compound  case  method  remark  removal energy (at the easiest site found, with any ligands taken from the surface) [eV]
α-cristobalite SiO2(101) surface, reconstructed and NH2-decorated, after 4.9 HCl/nm² have adsorbed  removal of one surface atom as H2O(g), 1.63 nm² cell  rev-vdW-DF2//r²SCAN+rVV10  not checked against measurements; an upper bound; the surface is metastable, as it has a lower form  5.57
initially bare ZrN(100) with 9.5 N per nm² removed and 3 F put in place of each  removal of one surface atom as ZrF2(g), 0.84 nm² cell  RPBE//r²SCAN+rVV10  not checked against measurements; a rebuilt layer, which a real surface needn't reach; an upper bound; its electronic state is in doubt  4.02
C54-TiSi2(001), restructured from the clean surface, after adsorbing 11.5 I per nm²  removal of one surface atom as SiI4(g), 1.57 nm² cell  rev-vdW-DF2//r²SCAN+rVV10  not checked against measurements; a rebuilt layer, which a real surface needn't reach; an upper bound; r2SCAN+rVV10's magnetism here may be an artefact  1.29
initially bare Rh(111), after adsorbing 5.4 Cl per nm²  removal of one surface atom as RhCl3(g), 0.75 nm² cell  rev-vdW-DF2//r²SCAN+rVV10  not checked against measurements; an upper bound; r2SCAN+rVV10's magnetism here may be an artefact  7.58
diamond(111), with one H on each top C atom, after adsorbing 2.3 O per nm²  removal of one surface atom as CO2(g), 0.88 nm² cell  HSE06//r²SCAN+rVV10  not checked against measurements; an upper bound  3.44
initially clean Nb(110) after adsorption of 6.5 I atoms per nm²  removal of one surface atom as Nb(g), 0.92 nm² cell  r²SCAN+rVV10  not checked against measurements; an upper bound  7.84
clean (2×2) adatom-reconstructed Si(111) surface, with rest atoms, after uptake of 15.6 Br atoms/nm²  removal of one surface atom as SiBr2(g), 1.53 nm² cell  r²SCAN+rVV10  not checked against measurements; a rebuilt layer, which a real surface needn't reach; an upper bound  1.95
monolayer-H-terminated 4H-SiC(000-1), one H per surface C atom, after adsorbing 12.2 O per nm²  removal of one surface atom as CO2(g), 0.98 nm² cell  HSE06//r²SCAN+rVV10  not checked against measurements; a rebuilt layer, which a real surface needn't reach; an upper bound; on the hexagonally stacked one of this polytype's two terraces  8.74
rearranged form of fluorinated hexagonal La2O3(0001), with F, after replacing 2.5 O per nm² by 2 F each  removal of one surface atom as LaF3(g), 1.20 nm² cell  rev-vdW-DF2//r²SCAN+rVV10  not checked against measurements; a rebuilt layer, which a real surface needn't reach; an upper bound  4.24
Ge(100)-(2×1):H (one H on each dimer atom) with 3.1 H per nm² replaced by F  removal of one surface atom as GeF(g), 1.28 nm² cell  r²SCAN+rVV10  not checked against measurements; an upper bound  4.97
initially bare amorphous Al2O3, after adsorbing 7.2 HCl per nm²  removal of one surface atom as H2O(g), 1.11 nm² cell  r²SCAN+rVV10  not checked against measurements; a rebuilt layer, which a real surface needn't reach; an upper bound; one patch of a glass that a learned potential made  1.27
initially bare Si0.5Ge0.5(100)-p(2×2) with buckled dimers after adsorption of 3.3 Cl per nm²  removal of one surface atom as SiCl(g), 1.23 nm² cell  r²SCAN+rVV10  not checked against measurements; an upper bound; one random arrangement of the alloy  4.84